First-principles data

According to HSE06, corundum-type Ga2O3 has an O-Ga bond length (2 nearest Ga atoms) of 1.92 Å, a force constant k of the O–Ga stretch (2 nearest Ga atoms) of 6.3 eV/Å², an oxygen–gallium separation for the 3rd to 4th closest neighbouring gallium atoms of 2.08 Å and a k_stretch(O–Ga) for the 3rd–4th nearest Ga of 1.1 eV/Å².